DFT results

(100) silicon substrate, originally bare with buckled dimers in a p(2×2) pattern, that has taken up 16.9 × 10¹⁴ F atoms cm⁻², recoil ejection of F from the surface, F recoil perpendicular to and away from the surface, outermost site, 1 F–Si surface bond, cell area 1.18 nm², 0 K
functional: r2SCAN
F–Si internuclear separation for the bond holding it to the surface before the recoil is applied: 1.59 Å
Bader charge on the kicked F atom before the kick: -0.83 e